DFT results

PBEsol gives Mg3Pt2ZnSi2 [P3m1] a resistivity ρ at 300 K of 21.5 uOhm cm. HSE06+D3(BJ) gives WSnS₂Se₂ [P-6m2] a calculated energy gap of 0.00 eV. r²SCAN predicts that Mg₂HfO₄ [C2/m] has a G_Hill of 66.38 GPa, an isotropic Young's modulus in the Voigt–Reuss–Hill (VRH) scheme of 173.2 GPa, a Hill-averaged Poisson ratio of 0.304, a polycrystalline longitudinal sound velocity of 6.572 km s⁻¹ and a transverse acoustic velocity v_T in polycrystalline form of 3.484 km s⁻¹. PET-OMat-S (machine-learned potential) predicts that Y₅InN₆ [P2/m] ((010) in-plane biaxial strain of +1.6%) has a lowest optical phonon frequency at Γ (imaginary shown as negative) of 70.87 cm^-1. PBEsol gives InGa2AlAs4 [P3m1] a lowest optical phonon frequency at Γ (imaginary shown as negative) of 39.35 cm^-1. SCAN gives KLi2As [R3m] (remark: doubtful) a harmonic average of the effective mass of holes over crystal directions of 0.540 mₑ. LDA predicts that Ca₂MgO₃ [P-3m1] has a harmonic average of the effective mass of holes over crystal directions of 0.870 mₑ, a G_Hill of 89.74 GPa, an isotropic Young's modulus in the Voigt–Reuss–Hill (VRH) scheme of 221.9 GPa, an elastic tensor component C11 of 249.2 GPa and an elastic tensor component C12 of 87.60 GPa. PBEsol gives SrYAgSe₃ [Cmcm] a static dielectric constant ε_0 of 18.0.